crystal; case; functional; remark; energy relative to the monoclinic film [meV per formula unit]
antipolar orthorhombic (Pbca) Hf0.5Zr0.5O2 with Al on 12.5% of the cation sites and compensating vacancies on 3.12% of the O sites; clamped to the polar phase's (001) plane at +2% biaxial strain, in its own lowest orientation, one quasi-random Hf14Zr14Al4O62 cell; PBEsol; not checked against measurements; 94.7
La:ZrO2 in the antipolar Pbca phase, 12.5 cation% La, with compensating V_O on 3.12% of O sites; Zr28La4O62 SQS supercell, one configuration, matched to the polar phase's (111) plane at +2% biaxial strain, own lowest-energy orientation; r2SCAN+rVV10; not checked against measurements; -25.7